Computed values

Pb₃Ge₂S₅ (R-3m) / DFT (LDA) / heat of formation -0.5 eV/atom
AlB₂N₂P (Cm), -1% uniaxial deformation along [001] / DFT (LDA) / calculated direct gap E_g,dir 1.553 eV
LiVF₃ (lithium vanadium fluoride) (R-3), -0.5% (0001) biaxial strain / DFT-PBEsol / calculated direct gap E_g,dir 2.059 eV
MnSnN₂ (manganese tin nitride) (P3m1), under biaxial strain of +1.5% in the (0001) plane, other dimensions fixed / rev-vdW-DF2 / mean NN distance 1.942 angstrom / minimum first-shell distance around N 1.838 angstrom / maximum distance from N to its first-shell neighbors 1.892 angstrom
dhcp aluminum (P6₃/mmc) / MEAM (force field) / lowest zone-center optical phonon frequency (negative if imaginary) 93.12 1/cm
HgZn₂SeTe₂ (I-4m2) / PET-OMat-S (machine-learned potential) (remark: without LO-TO splitting) / highest-frequency Γ mode without LO–TO splitting 180 1/cm
PNbS₄ (I-4) / r2SCAN+D3(BJ) / heat of formation -0.5 eV/atom
Ag-Cu-Sn compound Ag₂CuSn (P-6m2) / PET-MAD-S 1.6 (machine-learned potential) (remark: without LO-TO splitting) / highest-frequency Γ mode without LO–TO splitting 200 1/cm
ordered Cu₃Sn₀.₅Si₀.₅ (Pmm2), -1.2% uniaxial deformation along [010] / DFT-PBEsol / cell parameter a 4.149 angstrom / cell length b 5.406 angstrom / c 4.532 angstrom / density ρ 8.626 g/cm³ / mean NN distance 2.525 angstrom / minimum first-shell distance around Cu 2.479 angstrom
LiCaAlP₂ (lithium calcium aluminum phosphide) (Pmmm), -2.25% (001) biaxial strain / DFT (LDA) / DOS within ~0.2 eV of E_F 0.488 states/eV per atom / half-trace of the in-plane stress tensor (compression negative) -0.553 GPa
VWSSe₃ (P3m1) / DFT-r2SCAN / DOS within ~0.2 eV of E_F 0.078 states/eV per atom / spin polarisation near the Fermi level -50.27 % / maximum site-projected spin moment 1.067 μB
TiTaSi₂ (titanium tantalum silicide) (Pm) / DFT-r2SCAN / minimum first-shell distance around Si 2.555 angstrom / maximum distance from Si to its first-shell neighbors 3.019 angstrom
WPbO₄ (tungsten lead oxide) (Pnna) / DFT (LDA) (remark: doubtful) / direction-averaged hole mass m_h (harmonic mean) 2.865 m_e
ordered W₀.₅Mo₀.₅O₃ (P4mm), under 9 GPa / DFT-PBE / calculated band gap 0.2 eV
zinc-blende Si₀.₅Ge₀.₅ / WC / heat of formation 0.0 eV/atom
CdMnSe₂ (cadmium manganese selenide) (R3m) / DFT-PBE / maximum site-projected spin moment 4.234 μB